DFT results

Calculations on the reaction SiHCl* → Si* + HCl(g) (elimination from an adsorbed fragment; the group's Cl leaves with one of its own H atoms) bridging the two atoms of one dimer (Si and Si) on otherwise clean Si(001)-2×1 (2.36 nm² cell) with r2SCAN+rVV10 (remark: its electronic state is in doubt; the saddle covers only part of the step) yield a zero-point correction to the activation barrier of -0.04 eV.

With r2SCAN+rVV10, we obtain for the reaction Si2H6(g) → SiH3* + SiH3* (dissociative adsorption; the two halves go to facing atoms of two dimer rows) at whichever two nearby dimer atoms give the lowest path (bare Ge and bare Ge) on clean Ge(001)-2×1 at an in-plane strain of +1.5% (2.64 nm² cell) a ZPE(TS) − ZPE(adsorbed state) of -0.05 eV, a ZPE(TS) − ZPE(separated reactants) of -0.03 eV and a zero-point energy correction to the adsorption energy before reaction of 0.03 eV.